DFT results

1. HZO (HfZrO4) (I4_1/a, no. 88): HSE06 (remark: doubtful: it includes the strain energy of another functional's geometry) energy of mixing from HfO2 and ZrO2 in the P42/nmc structure 0.777 meV/atom